Crystal; System; Method; Remark; Distance from the attacked Ge to the leaving Se [Å]; Distance from the attacked Ge to the molecule's S [Å]; Distance from the molecule's S to the transferred H [Å]; Distance from the leaving Se to the transferred H [Å]
amorphous GeSe2; reaction Ge-Se + H2S → Ge-SH + H-Se of one molecule with one Ge-Se bond, at one 2.38 Å bond picked for a low product, with the attacked Ge bonded to 4 Se, and the leaving Se to 2 Ge at an angle of 81° to the bond, in the product; r²SCAN+rVV10; a learned potential made the glass; 4.25; 2.24; 2.46; 1.48